Within r2SCAN meta-GGA, PuK2Cl6 [#12] (remark: doubtful: the run may have ended in a false, metastable or unconverged electronic or spin state) is found to have a CBM effective mass of 3.96 m₀.

Within GGA-PBEsol, Rb3NbSeSTe2 [Cm] is found to have a CBM effective mass of 0.98 m₀.

Within GGA-PBEsol, SnCs2Cl4Br2 [#139] is found to have a CBM effective mass of 0.47 m₀.

ScTeI [#59] was studied in HSE06+D3 (remark: doubtful), where its CBM effective mass equals 0.57 m₀.

Ga6Al2As7Sb [Cm] was studied in GGA-PBEsol, where its CBM effective mass equals 0.05 m₀.

Al2Te5 [#36] was studied in r²SCAN+rVV10, where its CBM effective mass equals 0.35 m₀.

Zn5MgSe4Te2 [#157] was studied in GGA-PBEsol, where its CBM effective mass equals 0.12 m₀.

RbNaSe [P4/nmm] was studied in LAK, where its CBM effective mass equals 0.27 m₀.

Within r²SCAN+D3(BJ)-ATM, K2AuAgO4 [Amm2] is found to have a CBM effective mass of 1.13 m₀.

Within OFR2, CdNa2SiSe4 [#82] is found to have a CBM effective mass of 0.24 m₀.

Li2RaGeTe3Se [Cm] was studied in r2SCAN meta-GGA, where its CBM effective mass equals 0.36 m₀.

Mo3Se2S2Te2 [#8] was studied in rVV10 (remark: doubtful), where its CBM effective mass equals 0.71 m₀.

BeHg3Te3S [R3m] was studied in r2SCAN meta-GGA, where its CBM effective mass equals 0.07 m₀.

ordered Al0.6In0.4P0.6Sb0.4 [#44] was studied in GGA-PBEsol, where its CBM effective mass equals 0.11 m₀.

RbKSe5 [Cm] was studied in DFT-LDA, where its CBM effective mass equals 0.55 m₀.

Ag2Cu2AlInGa2Se4Te4 [C2] was studied in r2SCAN meta-GGA, where its CBM effective mass equals 0.09 m₀.

ordered ScSbSe0.5S2.5 [#6] was studied in rVV10, where its CBM effective mass equals 0.77 m₀.

Within AM05, Cs2KHSe2O8 [C2/m] is found to have a CBM effective mass of 0.57 m₀.

Within sX-LDA, NaRb2P [#194] is found to have a CBM effective mass of 0.13 m₀.

HfCs2Cl5I [#107] was studied in DFT-LDA (remark: doubtful), where its CBM effective mass equals 1.73 m₀.

Within GGA-PBEsol, ordered Ba1.5Sr0.5SH2 [#8] (remark: doubtful) is found to have a CBM effective mass of 0.67 m₀.

Within HSE12, Zn2HgTe3 [#119] is found to have a CBM effective mass of 0.09 m₀.

Within HSE06 hybrid DFT, WAg2Se4 [#121] (remark: doubtful) is found to have a CBM effective mass of 1.14 m₀.

GaB4As4Sb [#82] was studied in r2SCAN meta-GGA, where its CBM effective mass equals 0.30 m₀.